Calculated properties

InGaZnO4 (P2/m), F-N pair (F_O–N_O), Ga and Zn ordered in rows, charge +1, spin 1/2, on the O site with 2 Ga and 2 Zn at a mean 2.03 Å and the O site with 3 In and 1 Zn at a mean 2.12 Å, about Cs symmetry, nucleus: Ga with 4 O at 1.87 to 2.21 Å and 1 N at 1.92 Å, 1.92 Å from the atom with the most spin, mean of 2 alike
functional: r²SCAN on HSE06 geometries
⁶⁹Ga quadrupole coupling constant: 21.6 MHz
integrated spin magnetization in the atom's Voronoi volume: -0.009 electrons

wurtzite GaN (P63mc), Fe on Ga's site next to a vacancy of N, charge +2, spin 2, about Cs symmetry, nucleus: Ga with 4 N at 1.94 to 1.96 Å, 3.2 Å from the atom with the most spin, mean of 2 alike
functional: PBEsol on HSE06 geometries
remark: the sign means little, as η is near 1
⁶⁹Ga quadrupole coupling constant: 4.66 MHz